Simulation summary

Within r2SCAN, Au8Sc6SrKGe8 (space group P31m, #157) is found to have a magnetization M of 0.00 μB/atom.